{"formula": "orthorhombic CaTiN₂ (calcium titanium nitride)", "sg": "Pmmn", "xc": "r²SCAN shifted to the HSE06 gap", "calculated onset above band gap [eV]": 0.04, "onset of direct absorption at 10 per μm [eV]": 3.37, "direct absorption at 589 nm [per μm]": 8.4, "efficiency of an ideal solar cell 0.5 μm thick by direct absorption [%]": 24.9}